{"compound": "Br", "space_group": "Pbcm", "method": "SCAN+rVV10", "remark": "doubtful", "hole effective mass m_h* harmonically averaged over directions [m_e]": 1.974}
{"compound": "HfAlAgSe4", "space_group": "I-4", "method": "SCAN+rVV10", "hole effective mass m_h* harmonically averaged over directions [m_e]": 1.255}
{"compound": "ScCsSe2O8", "space_group": "P-3m1", "method": "DFT-PBEsol", "remark": "doubtful: two programs disagree under PBEsol", "hole effective mass m_h* harmonically averaged over directions [m_e]": 3.307}
{"compound": "C26H18N4Ni", "space_group": "Cmc21", "system": "pressurized to 6 GPa", "method": "DFT (LDA)", "hole effective mass m_h* harmonically averaged over directions [m_e]": 1.430}
{"compound": "α-V2O5", "space_group": "Pmmn", "system": "+3% shear strain between [001] and [010]", "method": "DFT (LDA)", "hole effective mass m_h* harmonically averaged over directions [m_e]": 2.450}
{"compound": "ordered TaPdAl0.5In0.5", "space_group": "P-4m2", "method": "DFT-PBEsol", "remark": "doubtful: the gap is so narrow that the bands may be inverted", "hole effective mass m_h* harmonically averaged over directions [m_e]": 0.141}
{"compound": "InGaAl4As4P2", "space_group": "Cm", "method": "DFT-r2SCAN", "hole effective mass m_h* harmonically averaged over directions [m_e]": 0.261, "median energy of optical transitions [eV]": 4.774}
{"compound": "NbVO5", "space_group": "P4/nmm", "system": "+1.5% strain along [100], no Poisson relaxation", "method": "r2SCAN+rVV10", "hole effective mass m_h* harmonically averaged over directions [m_e]": 2.223}
{"compound": "Na6Cs3SbAs2O12", "space_group": "I222", "system": "shear strain of +1.5% between the [010] and [001] directions", "method": "DFT-PBEsol", "remark": "doubtful", "hole effective mass m_h* harmonically averaged over directions [m_e]": 2.132}
{"compound": "zincblende PbTe", "experiment": "PbTe (halite, Fm-3m): hole mass = 0.14 m_e (density-of-states)", "method": "r2SCAN+D3(BJ)", "hole effective mass m_h* harmonically averaged over directions [m_e]": 0.439}
{"compound": "AuAgSr2O4", "space_group": "C2/m", "method": "DFT-r2SCAN", "remark": "doubtful: two programs disagree under PBEsol", "hole effective mass m_h* harmonically averaged over directions [m_e]": 0.807}
{"compound": "BiAs7O12", "space_group": "P1", "method": "rev-vdW-DF2", "hole effective mass m_h* harmonically averaged over directions [m_e]": 2.328}
{"compound": "Cu2MgF8", "space_group": "I422", "method": "DFT (LDA)", "hole effective mass m_h* harmonically averaged over directions [m_e]": 3.500}
{"compound": "CdBeSiO4", "space_group": "I-4", "method": "DFT-PBEsol", "hole effective mass m_h* harmonically averaged over directions [m_e]": 1.922, "G_VRH [GPa]": 53.11, "E_Hill [GPa]": 138.1, "elastic stiffness constant C11 [GPa]": 207.9, "elastic stiffness constant C12 [GPa]": 101.9}
{"compound": "BeO", "space_group": "Fm-3m", "experiment": "BeO (P63mc): shear modulus = 143 GPa (ceramic, not fully dense, 2.84 g/cm3, ultrasonic velocity); BeO (wurtzite, P63mc): Young's modulus = 310 GPa (ceramic, 298 K)", "method": "DFT-PBEsol", "hole effective mass m_h* harmonically averaged over directions [m_e]": 0.960, "G_VRH [GPa]": 165.5, "E_Hill [GPa]": 407.8, "elastic stiffness constant C11 [GPa]": 338.5, "elastic stiffness constant C12 [GPa]": 211.4}
{"compound": "C6F8O4", "space_group": "P-1", "system": "pressurized to 3 GPa", "method": "r2SCAN+D3(BJ)", "remark": "doubtful", "hole effective mass m_h* harmonically averaged over directions [m_e]": 8.070}
{"compound": "As2TeO6", "space_group": "Aea2", "method": "SCAN", "hole effective mass m_h* harmonically averaged over directions [m_e]": 2.566}
{"compound": "SnSe", "space_group": "P21/m", "experiment": "SnSe (orthorhombic, Pnma): hole mass = 0.15 m_e (density-of-states)", "method": "r2SCAN-L", "hole effective mass m_h* harmonically averaged over directions [m_e]": 0.164}
{"compound": "NaGaCl3Br", "space_group": "Cm", "system": "-3.6% uniaxial strain along [010], other dimensions held", "method": "DFT-r2SCAN", "remark": "doubtful", "hole effective mass m_h* harmonically averaged over directions [m_e]": 1.905}
{"compound": "TaHfAlO6", "space_group": "P42nm", "method": "mBJ", "hole effective mass m_h* harmonically averaged over directions [m_e]": 1.998}
{"compound": "CdCa2O2I2", "space_group": "C2/m", "method": "PBEsol+D3(BJ)", "hole effective mass m_h* harmonically averaged over directions [m_e]": 0.554}
{"compound": "Cu4I3Cl", "space_group": "P-43m", "system": "-1.5% biaxial strain in the (001) plane", "method": "GLLB-SC", "hole effective mass m_h* harmonically averaged over directions [m_e]": 0.503}
{"compound": "Lu2YLa3O9", "space_group": "P3m1", "system": "-3% isotropic strain within the (10-10) plane", "method": "DFT-r2SCAN", "remark": "doubtful", "hole effective mass m_h* harmonically averaged over directions [m_e]": 4.276}
{"compound": "FeNb2S6", "space_group": "Cm", "system": "-0.8% uniaxial strain along [010]", "method": "HSE06+D3", "remark": "doubtful: two programs disagree under rVV10", "hole effective mass m_h* harmonically averaged over directions [m_e]": 1.925}
{"compound": "CsIF6", "space_group": "R-3", "method": "DFT-r2SCAN", "remark": "doubtful", "hole effective mass m_h* harmonically averaged over directions [m_e]": 4.295}
{"compound": "ordered In0.6Sc0.4N", "space_group": "C2/m", "system": "+2% uniaxial strain parallel to [001]", "method": "DFT (LDA)", "hole effective mass m_h* harmonically averaged over directions [m_e]": 0.453}
{"compound": "TlMnBr3", "space_group": "Pm-3m", "system": "on the lattice of TlMnCl3", "method": "EV93", "hole effective mass m_h* harmonically averaged over directions [m_e]": 0.718, "maximum site-projected spin moment [μ_B]": 4.194}
{"compound": "P4SO6", "space_group": "P21/c", "system": "pressurized to 1 GPa", "method": "PBEsol+D3(BJ)", "hole effective mass m_h* harmonically averaged over directions [m_e]": 0.860}
{"compound": "ReRb2CsO4", "space_group": "P-421m", "method": "vdW-DF2", "hole effective mass m_h* harmonically averaged over directions [m_e]": 4.216}
{"compound": "C4S6", "space_group": "P21/c", "system": "at 3 GPa", "method": "r2SCAN+D3(BJ)", "hole effective mass m_h* harmonically averaged over directions [m_e]": 0.924}
{"compound": "SrTi3O7", "space_group": "P21/m", "system": "+2% uniaxial strain along [100], other dimensions held", "method": "DFT-r2SCAN", "hole effective mass m_h* harmonically averaged over directions [m_e]": 2.447, "E_strain [meV per atom]": 2.760, "σ (uniaxial, tension positive) [GPa]": 3.938}
{"compound": "AgCNS", "space_group": "C2/c", "system": "-1.5% uniaxial strain along [100]", "method": "DFT-r2SCAN", "hole effective mass m_h* harmonically averaged over directions [m_e]": 1.387, "E_strain [meV per atom]": 0.144, "σ (uniaxial, tension positive) [GPa]": -0.122}